According to transition-state theory on optB88-vdW//r2SCAN+rVV10, the reaction [C2H3O2]* + WCl5 → Cl* + [C2H3O2]WCl4* at a full inhibitor layer of acetic acid (bound by AcOH → C2H3O2* + ½ H2; 5.6 per nm²), less one molecule per cell, on TiN(100) (clean surface) (1.78 nm² supercell, gas pressure 10 Pa) (remark: not checked against measurements; from a constrained structure, not a true saddle; in the adsorbed product the ligand only bridges to the surface; the constraint may raise the top; the top lies beyond the product, and no barrier on the way was located; with estimated vibrations) has a base-10 logarithm of the reverse rate coefficient in s⁻¹ at 400 °C of 10.6.
At the transition-state theory on rev-vdW-DF2//r2SCAN+rVV10 level, the reaction HfCp(OMe)3 → C8H13HfO3* + H* (by C-H scission; HfCp(OMe)3 = (cyclopentadienyl)trimethoxohafnium) at a full inhibitor layer of (dimethylamino)trimethylsilane (bound by SiMe3(NMe2) → SiC5H14N* + ½ H2; 2.0 per nm²), less one molecule per cell, on clean W(110) surface (1.48 nm² supercell, gas pressure 10 Pa) (remark: not checked against measurements; other bonds change too; with estimated vibrations) shows a base-10 logarithm of the reverse rate coefficient in s⁻¹ at 250 °C of -7.8.
According to transition-state theory on rev-vdW-DF2//r2SCAN+rVV10, the reaction C4H9S* → C4H9* + S* at a full inhibitor layer of butanethiol (bound by BuSH → C4H9S* + ½ H2; 5.9 per nm²) on clean Mo(110) surface (in-plane cell area 1.54 nm²) (remark: r2SCAN+rVV10 missed its lab check on layers' densities and losses; a structure isn't fully relaxed; the products may lie far above their lowest places) has a base-10 logarithm of the reverse rate coefficient in s⁻¹ at 250 °C of 6.1.
At the transition-state theory on rev-vdW-DF2//r2SCAN+rVV10 level, the reaction HfCp(NMe2)3 → C11H22HfN3* + H* (by C-H scission; HfCp(NMe2)3 = (cyclopentadienyl)tris(dimethylamido)hafnium) at a full inhibitor layer of hexafluoroacetylacetone (enol) (bound by Hhfac → C5HO2F6* + ½ H2; 2.5 per nm²) on clean Ru(0001) surface (1.57 nm² supercell, gas pressure 10 Pa) (remark: not checked against measurements; a product has no bond to the surface, and might desorb; an unconfirmed saddle; the inhibitors move aside, over an unknown barrier; with estimated vibrations) shows a base-10 logarithm of the reverse rate coefficient in s⁻¹ at 250 °C of 2.0.